DFT results

Task: estimate the harmonic transition-state theory on optB88-vdW//rev-vdW-DF2 result for the surface reaction CH$_3$C(O)O_ads → CH$_2$C(O)O_ads + H_ads on single-crystal Rh(111) (remark: the same calculation in rev-vdW-DF2 missed its lab check on barriers).
Answer: base-10 logarithm of the forward reaction rate constant in s⁻¹ at 200 °C 1.9, base-10 logarithm of the forward reaction rate constant in s⁻¹ at 300 °C 3.7, base-10 logarithm of the forward reaction rate constant in s⁻¹ at 400 °C 5.0 and log10 k$_b$ (s⁻¹ per site, unit coverages) at 300 °C 7.9

Q: What does harmonic transition-state theory on optB88-vdW//rev-vdW-DF2 give for the surface reaction AlHF$_2$_ads → AlHF_ads + F_ads on single-crystal Ir(111) (remark: the same calculation in rev-vdW-DF2 missed its lab check on barriers; a bond is so stretched that an adsorbate may be little more than its pieces; the barrier may be too low, as DFT didn't follow the whole path; the barrier may be far too high, as the path may not begin at the reactant's lowest pose)?
A: The base-10 logarithm of the forward reaction rate constant in s⁻¹ at 200 °C is -13.7, the base-10 logarithm of the forward reaction rate constant in s⁻¹ at 300 °C is -9.1, the base-10 logarithm of the forward reaction rate constant in s⁻¹ at 400 °C is -5.9 and the log10 k$_b$ (s⁻¹ per site, unit coverages) at 300 °C is 1.1.